Calculated properties

F-adsorbed RuAl(110) (θ = 8.0 F/nm², initially adsorbate-free surface), 1.00 nm² cell
functional: r2SCAN+rVV10
remark: a rebuilt layer, which a real surface needn't reach; from a provisional projection; r2SCAN+rVV10's magnetism here may be an artefact
bond-averaged ICOHP before surface treatment for the retained back bonds to ruthenium of a raised surface aluminum atom binding 3 added F: -2.08 eV
average ICOHP(Al–Ru) after modification over the back bonds that remain intact for a lifted surface Al bound to 3 added F: -2.22 eV

initially bare Ru(10-10), after adsorbing 4.4 O per nm², 0.92 nm² cell
functional: r2SCAN+rVV10
remark: from a provisional projection; r2SCAN+rVV10's magnetism here may be an artefact
ICOHP_avg,before of retained Ru–Ru back bonds for surface Ru that ends up bonded to 1 added O: -1.61 eV
bond-averaged ICOHP for intact back bonds from surface Ru with 1 added O to neighboring Ru, after modification: -1.46 eV